Simulation summary

C5 Pt1 Si5 Sn1 in P3m1 by PBE (remark: doubtful: it includes the strain energy of another functional's geometry) => formation energy 0.1 eV/atom
Bi1 Ca2 O6 Ta1 in P4/mmm by SevenNet-0 (machine-learned potential) => formation energy -2.2 eV/atom